DFT (r2SCAN) gives MgNiRhGa [F-43m, No. 216] a colour CIELAB (L*) of 77, a colour CIELAB (a*) of 1, a colour CIELAB (b*) of 5 and a colour CIELAB (C*) of 5.